First-principles data

NaZnSb (#186) by PET-OMat-S (machine-learned potential) → isotropic shear modulus μ (Hill approximation) 25.38 GPa, Young's modulus (Voigt–Reuss–Hill average) 63.23 GPa, stiffness matrix element C11 77.54 GPa, stiffness matrix element C12 32.15 GPa, stiffness matrix element C13 23.83 GPa, stiffness matrix element C33 62.26 GPa
VPtGa (#194) by PET-OMat-S (machine-learned potential) (remark: not the ground state) → isotropic shear modulus μ (Hill approximation) 51.26 GPa, Young's modulus (Voigt–Reuss–Hill average) 139.2 GPa, stiffness matrix element C11 277.6 GPa, stiffness matrix element C12 158.9 GPa, stiffness matrix element C13 98.37 GPa, stiffness matrix element C33 228.8 GPa
ordered Hf0.5Ti1.5Si (#164) by MACE-MPA-0 (machine-learned potential) → isotropic shear modulus μ (Hill approximation) 78.24 GPa, Young's modulus (Voigt–Reuss–Hill average) 201.0 GPa, stiffness matrix element C11 281.7 GPa, stiffness matrix element C12 138.2 GPa, stiffness matrix element C13 77.71 GPa, stiffness matrix element C33 258.1 GPa
Li2TlAs (#225) by DFT (PBEsol) → isotropic shear modulus μ (Hill approximation) 24.42 GPa, Young's modulus (Voigt–Reuss–Hill average) 61.45 GPa, stiffness matrix element C11 92.61 GPa, stiffness matrix element C12 17.26 GPa, stiffness matrix element C44 18.14 GPa, Poisson's ratio (Hill) 0.258
Ba2ScBiO6 (#148) by DFT (r2SCAN) (remark: doubtful: the cell is unstable against strain in DFT) → isotropic shear modulus μ (Hill approximation) 88.52 GPa, Young's modulus (Voigt–Reuss–Hill average) 218.7 GPa, stiffness matrix element C11 254.9 GPa, stiffness matrix element C12 78.39 GPa, stiffness matrix element C13 79.76 GPa, stiffness matrix element C33 253.5 GPa
Zr3GeO8 (#215) by DFT (PBEsol) → isotropic shear modulus μ (Hill approximation) 96.50 GPa, Young's modulus (Voigt–Reuss–Hill average) 254.4 GPa, stiffness matrix element C11 393.9 GPa, stiffness matrix element C12 152.9 GPa, stiffness matrix element C44 83.13 GPa
AuCuInGaTe3Se (#1) by DFT (r2SCAN) → isotropic shear modulus μ (Hill approximation) 18.49 GPa, Young's modulus (Voigt–Reuss–Hill average) 47.38 GPa, formation energy referenced to the I-4 phases of AuCuInGaTe4 and AuCuInGaSe4 8.259 meV/atom, Poisson's ratio (Hill) 0.281, longitudinal wave velocity of the polycrystalline aggregate 3.050 km/s, transverse wave speed cT in a polycrystalline solid 1.683 km/s
Rb2TlInO4 (#10) by MACE-MPA-0 (machine-learned potential) → isotropic shear modulus μ (Hill approximation) 31.93 GPa, Young's modulus (Voigt–Reuss–Hill average) 83.44 GPa, Poisson's ratio (Hill) 0.307, longitudinal wave velocity of the polycrystalline aggregate 4.095 km/s, transverse wave speed cT in a polycrystalline solid 2.162 km/s, Debye temperature from elastic constants 280.8 K
Cu6MgAl (P-6m2) by DFT (PBEsol) → isotropic shear modulus μ (Hill approximation) 47.96 GPa, Young's modulus (Voigt–Reuss–Hill average) 128.4 GPa, stiffness matrix element C11 197.3 GPa, stiffness matrix element C12 117.8 GPa, stiffness matrix element C13 80.16 GPa, stiffness matrix element C33 245.2 GPa
Ti3NbCN3 (P4/mmm) by SevenNet-l3i5 (machine-learned potential) → isotropic shear modulus μ (Hill approximation) 142.2 GPa, Young's modulus (Voigt–Reuss–Hill average) 364.7 GPa, stiffness matrix element C11 532.1 GPa, stiffness matrix element C12 170.9 GPa, stiffness matrix element C13 147.2 GPa, stiffness matrix element C33 519.8 GPa
NaLiSe (#129) by DFT (PBEsol) → isotropic shear modulus μ (Hill approximation) 20.52 GPa, Young's modulus (Voigt–Reuss–Hill average) 50.60 GPa, stiffness matrix element C11 66.56 GPa, stiffness matrix element C12 7.18 GPa, stiffness matrix element C13 20.33 GPa
SrOs2O6 (#162) by DFT (PBEsol) → isotropic shear modulus μ (Hill approximation) 35.59 GPa, Young's modulus (Voigt–Reuss–Hill average) 95.43 GPa, stiffness matrix element C11 208.8 GPa, stiffness matrix element C12 139.7 GPa, stiffness matrix element C13 63.84 GPa, stiffness matrix element C33 88.84 GPa
Ba3Al2MoO9 (#164) by PET-MAD-S 1.6+D3(BJ) (machine-learned potential) → isotropic shear modulus μ (Hill approximation) 73.37 GPa, Young's modulus (Voigt–Reuss–Hill average) 189.5 GPa, stiffness matrix element C11 310.9 GPa, stiffness matrix element C12 95.22 GPa, stiffness matrix element C13 52.14 GPa, stiffness matrix element C33 340.9 GPa
SnSb2O6 (#15) by PET-OMAD-S (machine-learned potential) → isotropic shear modulus μ (Hill approximation) 56.54 GPa, Young's modulus (Voigt–Reuss–Hill average) 141.7 GPa, Poisson's ratio (Hill) 0.253, longitudinal wave velocity of the polycrystalline aggregate 5.096 km/s, transverse wave speed cT in a polycrystalline solid 2.931 km/s, Debye temperature from elastic constants 413.8 K
NiSnO2 (#194) by PET-OMat-S (machine-learned potential) (remark: not the ground state) → isotropic shear modulus μ (Hill approximation) 61.91 GPa, Young's modulus (Voigt–Reuss–Hill average) 158.4 GPa, stiffness matrix element C11 174.3 GPa, stiffness matrix element C12 82.71 GPa, stiffness matrix element C13 53.98 GPa, stiffness matrix element C33 389.4 GPa
NbTi2Mo5 (I4/mmm) by PET-OMAD-S (machine-learned potential) → isotropic shear modulus μ (Hill approximation) 46.77 GPa, Young's modulus (Voigt–Reuss–Hill average) 130.0 GPa, stiffness matrix element C11 295.2 GPa, stiffness matrix element C12 144.9 GPa, stiffness matrix element C13 147.0 GPa, stiffness matrix element C33 300.7 GPa
RbCdIrBrCl5 (#1) by MACE-MPA-0+D3(BJ) (machine-learned potential) → isotropic shear modulus μ (Hill approximation) 7.26 GPa, Young's modulus (Voigt–Reuss–Hill average) 18.95 GPa, highest zone-center phonon frequency of the computed cell 316.0 1/cm, formation energy referenced to the P312 phases of RbCdIrCl6 and RbCdIrBr6 -0.644 meV/atom, Poisson's ratio (Hill) 0.306, longitudinal wave velocity of the polycrystalline aggregate 2.557 km/s
SrO4 (#15) by MACE-MPA-0 (machine-learned potential) (remark: doubtful: it relaxed to a cell whose proportions differ from the given one's by over 8%) → isotropic shear modulus μ (Hill approximation) 17.50 GPa, Young's modulus (Voigt–Reuss–Hill average) 47.19 GPa, highest zone-center phonon frequency of the computed cell 1140 1/cm, Poisson's ratio (Hill) 0.348, longitudinal wave velocity of the polycrystalline aggregate 4.405 km/s, transverse wave speed cT in a polycrystalline solid 2.124 km/s
MgDyAlPb2 (#156) by PET-OMat-S (machine-learned potential) → isotropic shear modulus μ (Hill approximation) 20.18 GPa, Young's modulus (Voigt–Reuss–Hill average) 53.02 GPa, stiffness matrix element C11 76.72 GPa, stiffness matrix element C12 33.60 GPa, stiffness matrix element C13 32.36 GPa, stiffness matrix element C33 76.68 GPa
InSiS3 (#162) by vdW-DF3-opt2 → isotropic shear modulus μ (Hill approximation) 20.03 GPa, Young's modulus (Voigt–Reuss–Hill average) 50.79 GPa, stiffness matrix element C11 118.2 GPa, stiffness matrix element C12 36.84 GPa, stiffness matrix element C13 10.32 GPa
InGa2Al3Sb6 (#156) by PET-MAD-S 1.6+D3(BJ) (machine-learned potential) → isotropic shear modulus μ (Hill approximation) 25.36 GPa, Young's modulus (Voigt–Reuss–Hill average) 65.09 GPa, stiffness matrix element C11 88.65 GPa, stiffness matrix element C12 33.20 GPa, stiffness matrix element C13 27.39 GPa, stiffness matrix element C33 97.14 GPa
ZnPbSn2S2Se2 (#10) by DFT (PBEsol) → isotropic shear modulus μ (Hill approximation) 23.81 GPa, Young's modulus (Voigt–Reuss–Hill average) 62.08 GPa, highest zone-center phonon frequency of the computed cell 249.2 1/cm, Poisson's ratio (Hill) 0.303, longitudinal wave velocity of the polycrystalline aggregate 3.641 km/s, transverse wave speed cT in a polycrystalline solid 1.935 km/s
MgNi2Ga (#123) by SevenNet-l3i5 (machine-learned potential) → isotropic shear modulus μ (Hill approximation) 38.62 GPa, Young's modulus (Voigt–Reuss–Hill average) 103.8 GPa, stiffness matrix element C11 144.6 GPa, stiffness matrix element C12 108.6 GPa, stiffness matrix element C13 95.80 GPa, stiffness matrix element C33 118.3 GPa
Ga6N2PAs3 (P3m1) by MACE-MPA-0 (machine-learned potential) → isotropic shear modulus μ (Hill approximation) 31.14 GPa, Young's modulus (Voigt–Reuss–Hill average) 82.56 GPa, stiffness matrix element C11 114.8 GPa, stiffness matrix element C12 61.36 GPa, stiffness matrix element C13 50.91 GPa, stiffness matrix element C33 158.2 GPa
Ba2SrAl2As4 (#12) by DFT (PBEsol) → isotropic shear modulus μ (Hill approximation) 24.19 GPa, Young's modulus (Voigt–Reuss–Hill average) 60.80 GPa, Poisson's ratio (Hill) 0.257, longitudinal wave velocity of the polycrystalline aggregate 3.914 km/s, transverse wave speed cT in a polycrystalline solid 2.240 km/s, Debye temperature from elastic constants 245.8 K
Sn2Sc2S5 (#164) by rVV10 → isotropic shear modulus μ (Hill approximation) 19.41 GPa, Young's modulus (Voigt–Reuss–Hill average) 50.70 GPa, stiffness matrix element C11 90.50 GPa, stiffness matrix element C12 33.01 GPa, stiffness matrix element C13 24.08 GPa
Nb3MoW2Ru3Ni3 (P-1) by SevenNet-l3i5 (machine-learned potential) (remark: doubtful: it relaxed to a cell whose proportions differ from the given one's by over 8%) → isotropic shear modulus μ (Hill approximation) 32.08 GPa, Young's modulus (Voigt–Reuss–Hill average) 91.65 GPa, highest zone-center phonon frequency of the computed cell 222.0 1/cm, formation energy referenced to the Pmmm phases of NbMoRuNi and NbWRuNi -14.17 meV/atom, Poisson's ratio (Hill) 0.428, longitudinal wave velocity of the polycrystalline aggregate 4.739 km/s
ZrTiGe (#129) by PET-OMat-S (machine-learned potential) → isotropic shear modulus μ (Hill approximation) 49.56 GPa, Young's modulus (Voigt–Reuss–Hill average) 131.2 GPa, structural energy difference relative to the P-62m form -1.93 meV/atom, Poisson's ratio (Hill) 0.324, longitudinal wave velocity of the polycrystalline aggregate 5.442 km/s, transverse wave speed cT in a polycrystalline solid 2.777 km/s
Mg2HgGe (#225) by vdW-DF2 → isotropic shear modulus μ (Hill approximation) 14.18 GPa, Young's modulus (Voigt–Reuss–Hill average) 38.14 GPa, stiffness matrix element C11 83.44 GPa, stiffness matrix element C12 19.77 GPa, stiffness matrix element C44 7.67 GPa, Poisson's ratio (Hill) 0.345
ordered Zr1.5Ti0.5N2O (#38) by MACE-MPA-0 (machine-learned potential) → isotropic shear modulus μ (Hill approximation) 22.33 GPa, Young's modulus (Voigt–Reuss–Hill average) 63.39 GPa, highest zone-center phonon frequency of the computed cell 761.6 1/cm, formation energy referenced to the I4/mmm phases of Zr2N2O and Ti2N2O 19.02 meV/atom, Poisson's ratio (Hill) 0.419, longitudinal wave velocity of the polycrystalline aggregate 6.387 km/s
In3SnPb2Sb3 (#146) by MACE-MPA-0 (machine-learned potential) → isotropic shear modulus μ (Hill approximation) 9.97 GPa, Young's modulus (Voigt–Reuss–Hill average) 26.60 GPa, highest zone-center phonon frequency of the computed cell 109.0 1/cm, formation energy referenced to the P3m1 phases of InSnSb and InPbSb 3.620 meV/atom, Poisson's ratio (Hill) 0.334, longitudinal wave velocity of the polycrystalline aggregate 2.346 km/s
InGa2Sb3 (#25) by PET-MAD-S 1.6 (machine-learned potential) → isotropic shear modulus μ (Hill approximation) 25.53 GPa, Young's modulus (Voigt–Reuss–Hill average) 64.45 GPa, Poisson's ratio (Hill) 0.262, Vickers hardness HV from an empirical formula 3.855 GPa, longitudinal wave velocity of the polycrystalline aggregate 3.778 km/s, transverse wave speed cT in a polycrystalline solid 2.145 km/s